According to r²SCAN+rVV10, the ligand transfer O* + SiF4 → O-SiF3* + F*, which hands F to a top In atom (originally bonded to 5 O) on (111)-oriented bixbyite In$_2$O$_3$ with a clean surface (periodic surface cell, 1.78 nm² in area) (remark: the saddle covers only a later part of the step) has a fluorine-indium distance in the transition-state geometry, for the bond that forms of 2.16 angstrom, a silicon-oxygen distance in the transition-state geometry, for the bond that forms of 1.63 angstrom, a r(Si-F) at the TS, bond broken of 2.54 angstrom and a lower bound on the imaginary frequency of the transition state of 69 cm-1.